{"compound": "HgK₂GeSe₄", "space_group": "I4̄2m, tetragonal", "method": "r2SCAN", "magnetization M [μ_B/atom]": 0.00}
{"compound": "Co₅K₂O₉", "space_group": "C2/m, monoclinic", "method": "r2SCAN+U", "maximum local magnetic moment [Bohr magnetons]": 2.72, "volume magnetization μ_0M [T]": 0.00, "magnetic energy difference ΔE = E_other − E_FM (lowest-energy other order) [meV per magnetic atom]": -84}
{"compound": "Eu₂HBO₃", "space_group": "C2/m, monoclinic", "method": "r2SCAN+rVV10", "maximum local magnetic moment [Bohr magnetons]": 6.63, "volume magnetization μ_0M [T]": 1.77, "absolute DOS spin polarization at E_F [%]": 100, "magnetic energy difference ΔE = E_other − E_FM (lowest-energy other order) [meV per magnetic atom]": 12}
{"compound": "CsBSe₃", "space_group": "P2₁/c, monoclinic", "method": "PBE", "magnetization M [μ_B/atom]": 0.00}
{"compound": "NbMnAs", "space_group": "Pnma", "method": "PBE", "mean atomic volume [Å³/atom]": 14.7}
{"compound": "VNbB", "space_group": "Fmmm, orthorhombic", "method": "PBE", "mean atomic volume [Å³/atom]": 12.2}
{"compound": "Tl₃O₃F", "space_group": "Pm, monoclinic", "method": "HSE06", "calculated minimum direct band gap [eV]": 1.38}
{"compound": "Sc(OH)2Br", "space_group": "Pnma", "method": "r2SCAN+rVV10", "D_calc [g/cm3]": 3.90, "energy above the convex hull of competing phases [meV per atom]": 23, "cohesive energy [eV atom⁻¹]": 4.75}
{"compound": "Dy₂TlSCl₅", "space_group": "C2/c, monoclinic", "method": "PBE", "formation energy [eV atom⁻¹]": -1.99}
{"compound": "CrCa₂As₂", "space_group": "Ibam, orthorhombic", "method": "r2SCAN", "formation energy [eV atom⁻¹]": -1.00}
{"compound": "AlSr₂LiGe₂", "space_group": "Pmmn, orthorhombic", "method": "r2SCAN", "formation energy [eV atom⁻¹]": -0.60}
{"compound": "Lu₂TlSCl₅", "space_group": "P1̄, triclinic", "method": "PBE", "magnetization M [μ_B/atom]": 0.00}
{"compound": "CsNO2", "space_group": "P3121", "method": "r2SCAN+rVV10", "mean atomic volume [Å³/atom]": 19.2}
{"compound": "Tl₂Hg₄Rh₃", "space_group": "I4/mcm, tetragonal", "method": "r2SCAN", "formation energy [eV atom⁻¹]": -0.04}
{"compound": "FeNiLiO₃", "space_group": "C2, monoclinic", "method": "r2SCAN+U", "mean atomic volume [Å³/atom]": 8.9}
{"compound": "FeRe₂B", "space_group": "Cmcm, orthorhombic", "method": "r2SCAN", "D_calc [g/cm3]": 15.63, "energy above the convex hull of competing phases [meV per atom]": 77, "cohesive energy [eV atom⁻¹]": 6.62, "electronic density of states at the Fermi level N(E_F) [per eV per atom]": 0.39}
{"compound": "ZnRe", "space_group": "R3̄m, rhombohedral", "method": "the learned potential PET-MAD, at its own relaxed structure and not DFT's", "volume per atom (ML potential) [Å³/atom]": 14.37, "formation energy calculated with a machine-learned force field (MLFF) [eV atom⁻¹]": 0.024, "MLIP-predicted energy above the convex hull of competing phases [meV per atom]": 31}
{"compound": "BeAgP", "space_group": "P4/nmm, tetragonal", "method": "HSEsol", "mean atomic volume [Å³/atom]": 14.7}
{"compound": "RuLuCa₂O₆", "space_group": "Pna2₁, orthorhombic", "method": "r2SCAN", "D_calc [g/cm3]": 6.03, "energy above the convex hull of competing phases [meV per atom]": 25, "cohesive energy [eV atom⁻¹]": 5.90}
{"compound": "Cd₁₄Au₃Sr₂", "space_group": "R3̄m, rhombohedral", "method": "r2SCAN", "formation energy [eV atom⁻¹]": -0.27}
{"compound": "RbAg2SbTe4", "space_group": "I-42m", "method": "r2SCAN+rVV10", "mean atomic volume [Å³/atom]": 35.0}
{"compound": "Sr₂TlI₅", "space_group": "Cc, monoclinic", "method": "PBE", "magnetization M [μ_B/atom]": 0.00}
{"compound": "Ba2NbMoO6", "space_group": "Fm-3m", "method": "r2SCAN", "mean atomic volume [Å³/atom]": 13.7}
{"compound": "tetragonal InKRb₂F₆", "method": "HSE06", "calculated minimum direct band gap [eV]": 7.71, "D_calc [g/cm3]": 3.79, "energy above the convex hull of competing phases [meV per atom]": -6}